formula & space group & method & result \\
\hline
Ti$_{3}$In & Pm$\bar{3}$m & r2SCAN meta-GGA & net magnetization 0.72 T; spin polarization ratio at the Fermi level 27 % \\
K2TiMo3O12 & R-3m & r2SCAN meta-GGA & mean Bader charge on potassium atoms 0.93 e; mean Bader charge on titanium atoms 2.39 e; mean Bader charge on molybdenum atoms 2.92 e; mean Bader charge on oxygen atoms -1.08 e \\
CoMn2FeN4 & I-4 & r2SCAN meta-GGA & d(log moment)/d(log volume) 1.27; bulk modulus 168 GPa \\
CoAlSi & F-43m & r2SCAN meta-GGA & nearest-neighbour Co–Al distance 2.36 Å; nearest-neighbour Co–Si distance 2.36 Å \\